{"formula": "A-La2O3", "case": "zirconium incorporated on the lanthanum sublattice (Zr_{La}), charge -1, atom: O with 5 La at 2.48 to 2.81 Å, 3.4 Å from the defect", "xc": "r2SCAN meta-GGA", "ground-state Bader charge of O [e]": -1.42, "Δq_Bader(O) relative to the pristine bulk [e]": 0.02}
{"formula": "monoclinic HfO2", "sg": "#14", "case": "pair made of silicon incorporated on the hafnium sublattice and zirconium incorporated on the hafnium sublattice (Si_{Hf}–Zr_{Hf}), charge 0", "xc": "r2SCAN meta-GGA", "net atomic charge from Bader analysis for one O atom 3.9 Å from the center of the defect [e]": -1.30, "net atomic charge from Bader analysis for one Hf atom 4.1 Å from the center of the defect [e]": 2.65, "net atomic charge from Bader analysis for one Hf atom 4.2 Å from the center of the defect [e]": 2.64}